{"formula": "monoclinic ordered Si0.5Ge0.5C", "sg": "Cm, No. 8", "xc": "PET-OMat-S (machine-learned potential)", "energy of mixing from SiC and GeC in the P63mc structure [meV/atom]": 6.907}